First-principles data

We ran HSE12 on the (101) surface of HfPd4Zn5 (space group P4/mmm) (12.1 Å film) and found that its WF is 4.18 eV.
We ran r²SCAN on the (101) surface of RuAl2 (space group I4/mmm) (8.8 Å film) (remark: doubtful) and found that its WF is 4.39 eV.
When a free-standing 2D crystal of NbMoS2Se2 (space group Cm) (1L nanosheet) is calculated with r2SCAN+D3(BJ)-ATM (remark: doubtful), the WF is 5.69 eV.
When a (110) slab of HfVAu4 (space group P4/mmm) (t_film = 9.8 Å) is calculated with DFT-LDA, the WF is 4.96 eV.
When a (11-20) slab of Au5CuSn6 (space group P-31m) (t_film = 7.4 Å) is calculated with r²SCAN, the WF is 4.34 eV.
When a (11-20) slab of CoPdGe2Si2 (space group R3m) (t_film = 4.0 Å) is calculated with r²SCAN, the WF is 4.58 eV.
We ran BEEF-vdW on a (100) slab of Ir2NiO6 (space group P4_2/mnm) (t_film = 6.6 Å) and found that its WF is 6.62 eV.
We ran HSE on a (100) slab of Y5Bi4Se (space group I4/m) (t_film = 9.7 Å) and found that its WF is 3.44 eV.
When a (010) slab of AuAgSn2 (space group P2_1/m) (t_film = 6.5 Å) is calculated with GGA-PBEsol (remark: doubtful: the k-mesh, or the interpolation on it, may be too coarse), the WF is 4.34 eV.
When a (11-20) slab of PtAg3 (space group R-3m) (t_film = 5.6 Å) is calculated with HISS, the WF is 4.22 eV.
When the (110) surface of Ti5In4Ga (space group P4/mmm) (4.1 Å film) is calculated with GGA-PBEsol, the WF is 4.18 eV.
When a (11-20) slab of InSn2Te3 (space group P-3m1) (t_film = 6.6 Å) is calculated with DFT-LDA, the WF is 4.68 eV.
When a (110) slab of ordered LaSe0.8S0.2 (space group I4/mmm) (t_film = 9.0 Å) is calculated with r²SCAN, the WF is 2.18 eV.
When a (11-20) slab of VNbCSn (space group P-6m2) (t_film = 6.3 Å) is calculated with r²SCAN, the WF is 3.95 eV.
When a (100) slab of TiCoNi2Si2 (space group P2_1/m) (t_film = 11.4 Å) is calculated with GGA-PBEsol, the WF is 4.71 eV.
We ran r²SCAN on a thin film exposing the (001) face of PdAu2Cu2Zn2 (thickness: approx. 12 Å, indexing: ordered cell, substitution: Ag for outermost Au) and found that its WF is 3.86 eV.